Computed values

1. CN4Si2 (space group Cc): the Bethe-Salpeter equation for an X-ray absorption spectrum (on r2SCAN's bands) cross-section at the first peak of the C K edge by the Bethe-Salpeter equation 13.6 Mb
2. BBaFO4Ti (space group P1): DFT-r2SCAN electronic permittivity 3.38, lowest optical vibration at Γ 94 cm⁻¹, highest vibration at Γ, with the longitudinal shift 1389 cm⁻¹, lowest polar vibration 94 cm⁻¹, static birefringence 0.71
3. O4SeZr (space group Pnma): r2SCAN+D4 density 4.36 g/cm³, energy above competing phases 15 meV/atom
4. Sc5AsTe5 (space group C2/m): r2SCAN+rVV10 magnetic moment 0.0 μB per atom